Formula  Space group  Case  Method  Remark  Result
NiZr2S4  Cm  (010)-oriented surface, 7.3 Å thick film  DFT-HSE06  -  theoretical lowest direct bandgap 1.393 eV
PtZn7  Fm-3m  -  OFR2  -  density of states within about 0.4 eV of the Fermi energy 0.250 states/eV per atom
NbTaCN  P3m1  Pb substitutional on Ta (Pb_{Ta}) (next to 6 C), on 1 of 12 sublattice sites  DFT-HSE06  -  substitution energy E_sub 8.94 eV
Ni3Pd2  R-3m  (10-11)-oriented surface, 6.8 Å thick film  DFT-PBEsol  -  magnetic moment 0.55 Bohr magnetons per atom
KFeMo2O8  P-3  -  DFT-PBEsol  -  theoretical widest DOS gap near the Fermi level E_F 0.846 eV; theoretical energy gap between occupied and unoccupied states 0.846 eV
Cd2Tl3I7  Pbam  (010)-oriented surface, 7.4 Å thick film  DFT-PBEsol  -  E_vac − E_CBM 3.67 eV
Sn2Ag3Ni3  Pmm2  neutral Sn vacancy (V_{Sn}) (site 2 of 2), 32-atom host supercell  r2SCAN+rVV10  -  density of states within about 0.4 eV of the Fermi energy 0.613 states/eV per atom
In2TeSe  -  freestanding sheet  HSE12s  doubtful  E_vac − E_CBM 4.29 eV